DFT results

formula, space group, case, theory, remark, substitution energy [eV]
dolomite-type Mg₀.₅Cd₀.₅CO₃, -, "magnesium-site calcium (CaMg), 1/4 substitution", SevenNet-0 (machine-learned potential), -, -0.9
2H-WSe₂, P6₃/mmc, "tungsten-site bismuth (BiW), 1/8 substitution", PBE, doubtful: it includes the strain energy of another functional's geometry, 4.9
Ge₄SiC, P3m1, "germanium-site gallium (GaGe) (site 4 of 4), 1/16 substitution", PBE, -, 0.2
ordered Hf₀.₅Zr₀.₅SiO₄, I4̄m2, "silicon-site aluminum (AlSi) (site 2 of 2), 1/6 substitution", PBEsol, -, 2.9